First-principles data

Within r2SCAN, monoclinic calcium magnesium oxide CaMg$_{5}$O$_{6}$ (space group C2/m) is found to have a net magnetic moment μ of 0.00 Bohr magnetons per atom.
triclinic nickel aluminum tungsten oxide NiAlW$_{2}$O$_{8}$ (space group P1) was studied in r²SCAN+U, where its crystallographic density D$_{x}$ equals 7.79 g/cm³ and its E$_{hull}$ (compound itself excluded from the hull) equals 48 meV atom⁻¹.
β-La was studied in r2SCAN, where its crystallographic density D$_{x}$ equals 6.25 g/cm³, its E$_{hull}$ (compound itself excluded from the hull) equals 12 meV atom⁻¹, its crystal binding energy relative to isolated atoms equals 3.92 eV/atom and its N(E$_{F}$) equals 1.97 per eV per atom. In experiments on it, the density is 6.15 g/cm³ (fcc, 293 K). In experiments on La (P63/mmc), the cohesive energy is 103 kcal/mol.
Within r2SCAN, Mn6Fe7 (space group R-3m) is found to have a calculated bandgap energy of 0.00 eV.